Calculated properties

Sn1 Y6 Zn5 (Immm), yttrium-site scandium (next to 1 Sn, 6 Y and 7 Zn), Sc doping level: 8.33% by HSE → density of states within about 0.4 eV of the Fermi level 0.545 states/eV per atom
O1 Zr2 (Pnnm) by GGA-PBEsol → density of states within about 0.4 eV of the Fermi level 0.504 states/eV per atom, shear modulus (Hill average) 101.0 GPa, Young's modulus (Hill average) 252.8 GPa, Poisson's ratio (Hill average) 0.251, longitudinal speed of sound in a polycrystal 6.536 km/s, transverse speed of sound in a polycrystal 3.768 km/s
Sr5 Tl3 (Fmmm), neutral strontium monovacancy (site 1 of 3), 32 atoms per supercell by r²SCAN → density of states within about 0.4 eV of the Fermi level 1.008 states/eV per atom
C4 Hf1 Mo1 Zr2 (R3m), molybdenum-site tungsten, site fraction 1/4 by HSE (remark: doubtful: the cells may differ in a second way, such as a distortion that only some of them made, so their differences needn't come from the stated change) → density of states within about 0.4 eV of the Fermi level 0.159 states/eV per atom
Fe6PtPd (P4/mmm), neutral Fe vacancy (next to 8 Fe and 4 Pd), 32-atom cell by GGA-PBEsol → density of states within about 0.4 eV of the Fermi level 1.166 states/eV per atom, spin polarisation near the Fermi level -40.52 %, net spin moment of the cell 64.08 μB, largest spin moment on one atom 2.771 μB
Mn1 Ta3 (P4/mmm), tantalum-site vanadium (13-fold site), site fraction 1/24 by GGA-PBEsol → density of states within about 0.4 eV of the Fermi level 0.736 states/eV per atom
TiNbRu2 (P4/mmm) by r²SCAN → density of states within about 0.4 eV of the Fermi level 0.761 states/eV per atom
Cu3 Pt1 Ru1 Ta1 (R3m) by HSE → density of states within about 0.4 eV of the Fermi level 0.625 states/eV per atom
Fe4 Pd5 (I4/mmm) by r²SCAN+rVV10 → density of states within about 0.4 eV of the Fermi level 0.814 states/eV per atom, spin polarisation near the Fermi level -66.62 %, largest spin moment on one atom 3.315 μB
Ba5 In1 Si2 (Fmmm), indium-site aluminum, site fraction 1/4 by GGA-PBEsol → density of states within about 0.4 eV of the Fermi level 0.895 states/eV per atom
Al1 V5 (C2/m) by GGA-PBEsol → density of states within about 0.4 eV of the Fermi level 1.075 states/eV per atom
HfNiP (Pnma), neutral Ni-on-P antisite, 24-atom cell by HSE12s → density of states within about 0.4 eV of the Fermi level 0.396 states/eV per atom